Calculated properties

LAK on r²SCAN geometries run on amorphous InGaZnO4, O atom (bonded to 3 In and 1 Ga; 3.04 Å from the defect) at interstitial H (charge +1; as a hydroxyl; nearest metals In at 2.4 Å, In at 2.6 Å, Ga at 2.9 Å, In at 3.0 Å and Ga at 3.1 Å) (remark: such values missed their lab check; a learned potential made the glass) finished: quadrupole coupling C_Q of ¹⁷O = 1.82 MHz